Calculated properties

r2SCAN+rVV10 run on clean Si0.5Ge0.5(100)-p(2×2) with buckled dimers, Zr atom (bonded to 4 Cl, and to 2 Ge of the surface) of intact adsorbed ZrCl4, coverage 0.82 per nm² (remark: one random arrangement of the alloy) finished: minimum bond distance r_min(Zr–Cl) = 2.34 Å, longest Zr–Cl bond = 2.59 Å, shortest adsorbate–surface Zr–Ge distance = 2.96 Å, maximum bond length r_max(Zr–Ge_surf) = 2.97 Å, height relative to the topmost heavy atom of the surface before adsorption = 1.9 Å